DFT results

compound & space group & case & functional & remark & result \\
\hline
ScRbFr₂F₆ & Fm3̄m, #225 & Zr-for-Sc substitution, 1 in 4 & PBEsol & - & substitution energy 2.85 eV \\
Mn₂VNb & P4/mmm, #123 & - & PBEsol & doubtful & mean Fermi velocity 3.898 10⁵ m/s \\
scheelite-type hafnium germanate & - & As-for-O substitution, 1 in 16 & DSH & doubtful & computed widest gap near the Fermi level 1.985 eV \\
Ta2NbSb & P42/mmc & neutral Nb vacancy, 32-atom cell, from the pure elements & PET-MAD-S 1.6 (machine-learned potential) & - & formation energy 2.56 eV \\
SnFe₈Hf₃ & Cm, #8 & Cu-for-Fe substitution (site 2 of 4), 1 in 24 & MACE-MPA-0 (machine-learned potential) & - & substitution energy 0.65 eV \\
TiPdP & Pnma & - & SevenNet-l3i5 (machine-learned potential) & - & formation energy -0.94 eV/atom \\
GaFe₂Sr₃O₉ & P3̄m1, #164 & neutral Fe vacancy, 45-atom cell, from the pure elements & HSE06 & doubtful: it includes the strain energy of another functional's geometry & formation energy 9.62 eV \\
Ag₂RhMg₃ & P4/mmm, #123 & - & r2SCAN & - & density of states within about 0.2 eV of the Fermi level 0.279 states/eV per atom \\